First-principles data

Crystal	System	Method	Remark	(0/1−) thermodynamic transition level above the valence band edge [eV]	(0/1−) thermodynamic transition level below the conduction band edge [eV]
zinc-blende GaSb	chromium substitutional on gallium, total magnetic moment 3 μB for q = 0 and 4 μB for q = -1	DD-r²SCAN	may be a broken-symmetry spin state	0.34	0.37